Calculated properties

Task: estimate the r²SCAN+rVV10 result for BaTiO3 perovskite, 2 Ba replaced by K and 2 Ti replaced by Ta, 8 formula units (Cm (No. 8), one SQS, σij = 0) (remark: not checked against measurements).
Answer: O contribution to the valence band maximum 0.99, relative contribution of Ti orbitals to the CB edge 0.57, relative contribution of Ta orbitals to the CB edge 0.33 and relative contribution of O orbitals to the CB edge 0.09

Task: estimate the r²SCAN+rVV10 result for perovskite BaZrO3 with 1 Ba vacancy and 1 O vacancy in 8 formula units (lowest arrangement found, stress-free, space group Amm2) (remark: not checked against measurements).
Answer: O contribution to the valence band maximum 0.99, relative contribution of Zr orbitals to the CB edge 0.52, relative contribution of O orbitals to the CB edge 0.34 and relative contribution of Ba orbitals to the CB edge 0.13

Task: estimate the r²SCAN+rVV10 result for SrZrO3 (perovskite, 8 f.u. cell, 1 C in place of Zr) (sp. gr. P1, zero external stress) (remark: not checked against measurements).
Answer: O contribution to the valence band maximum 0.95, relative contribution of Zr orbitals to the CB edge 0.85, relative contribution of Sr orbitals to the CB edge 0.08 and relative contribution of O orbitals to the CB edge 0.07

Task: estimate the r²SCAN+rVV10 result for a coherent periodic TiO2/GeO2 multilayer in the anatase structure with (100)-oriented layers (2 and 2 cation planes in turn, stress-free, space group Pmna) (remark: not checked against measurements).
Answer: O contribution to the valence band maximum 0.98, relative contribution of Ti orbitals to the CB edge 0.56, relative contribution of O orbitals to the CB edge 0.25 and relative contribution of Ge orbitals to the CB edge 0.19

Task: estimate the r²SCAN+rVV10 result for Ruddlesden-Popper Sr5Ti4O13 with 2 Sr replaced by K and 2 Ti replaced by Ta per 2 formula units (most stable arrangement identified, C2 cell fully relaxed at 0 GPa) (remark: not checked against measurements).
Answer: O contribution to the valence band maximum 0.98 and relative contribution of Ti orbitals to the CB edge 0.94

Task: estimate the r²SCAN+rVV10 result for perovskite (CaTiO3)_8 containing 6 Ca-site Ba and 6 Ti-site Hf (one special quasirandom structure, stress-free, space group P1) (remark: not checked against measurements).
Answer: O contribution to the valence band maximum 0.99, relative contribution of Ti orbitals to the CB edge 0.68, relative contribution of Hf orbitals to the CB edge 0.21 and relative contribution of O orbitals to the CB edge 0.07

Task: estimate the r²SCAN+rVV10 result for perovskite BaZrO3 with 1 La for Ba and 1 K for Ba in 8 formula units (lowest arrangement found, stress-free, space group P-4m2) (remark: not checked against measurements).
Answer: O contribution to the valence band maximum 0.98, relative contribution of Zr orbitals to the CB edge 0.85, relative contribution of O orbitals to the CB edge 0.07 and relative contribution of Ba orbitals to the CB edge 0.05

Task: estimate the r²SCAN+rVV10 result for perovskite BaTiO3 with 4 K for Ba and 4 Ta for Ti in 8 formula units (one quasi-random cell, stress-free, space group Cc) (remark: not checked against measurements).
Answer: O contribution to the valence band maximum 0.99, relative contribution of Ta orbitals to the CB edge 0.55, relative contribution of Ti orbitals to the CB edge 0.39 and relative contribution of O orbitals to the CB edge 0.05